First-principles data

According to r2SCAN+rVV10, polar orthorhombic (Pca21) Hf0.5Zr0.5O2 with N on 3.12% of the anion sites and compensating vacancies on 1.56% of the O sites (clamped to the polar phase's (001) plane at 0% biaxial strain, in its own lowest orientation, one quasi-random Hf16Zr16O61N2 cell) has an effective coordination number of N of 3.8 and an average bond length of N of 2.131 Å.
According to r2SCAN+rVV10, GaN with dual cation substitution by Ca (8.33%) and Sn (8.33%) in the layered-hexagonal (h-BN-type) phase, layers held planar (σ = 0, single SQS configuration, Ga40Ca4Sn4N48) has an effective coordination number of N of 3.6 and an average bond length of N of 1.986 Å.
At the r2SCAN+rVV10 level, AlN with dual cation substitution by Li (12.5%) and P (12.5%) in the layered-hexagonal (h-BN-type) phase, layers held planar (σ = 0, single SQS configuration, Al36Li6P6N48) shows an effective coordination number of N of 4.0 and an average bond length of N of 1.883 Å.
At the r2SCAN+rVV10 level, layered hexagonal (held flat) AlN with Ca on 16.7% of the cation sites and Hf on 16.7% of the cation sites (clamped to the wurtzite phase's (0001) plane at +3% biaxial strain, one quasi-random Al32Ca8Hf8N48 cell) shows an effective coordination number of N of 3.8 and an average bond length of N of 1.973 Å.
According to r2SCAN+rVV10, zinc blende GaN co-doped with 25% Mg and 25% Ge on the cation sites (σ = 0, single SQS configuration, Ga24Mg12Ge12N48) has an effective coordination number of N of 3.8 and an average bond length of N of 1.941 Å.
At the r2SCAN+rVV10 level, rock-salt AlN co-doped with 12.5 at.% Sr and 12.5 at.% Ti (cation basis) (σ = 0, single SQS configuration, Al36Sr6Ti6N48) shows an effective coordination number of N of 4.3 and an average bond length of N of 2.004 Å.
According to r2SCAN+rVV10, GaN with dual cation substitution by Zn (37.5%) and Mo (12.5%) in the layered-hexagonal (h-BN-type) phase, layers held planar (σ = 0, single SQS configuration, Ga24Zn18Mo6N48) (remark: an electronic state is unsure) has an effective coordination number of N of 3.7 and an average bond length of N of 1.963 Å.
At the r2SCAN+rVV10 level, zinc blende AlN with Ca on 12.5% of the cation sites and Sn on 12.5% of the cation sites (stress-free, one quasi-random Al36Ca6Sn6N48 cell) shows an effective coordination number of N of 3.6 and an average bond length of N of 1.931 Å.